- amorphous Si0.52La0.38Ca0.1O1.71: r2SCAN with HSE06's shift (remark: a learned potential made the glass) refractive index at 633 nm 1.772
- amorphous Ga70Ge30 oxide: r2SCAN with HSE06's shift (remark: a learned potential made the glass) refractive index at 633 nm 1.842
- amorphous B0.05C0.9N0.05 (ρ = 3.268 g/cm³): r2SCAN with HSE06's shift (remark: a learned potential made the glass; this method failed a lab check: refractive index) refractive index at 633 nm 2.610
- amorphous Zn0.67Ga0.2In0.07Sn0.06O1.195: r2SCAN with HSE06's shift (remark: a learned potential made the glass) refractive index at 633 nm 2.025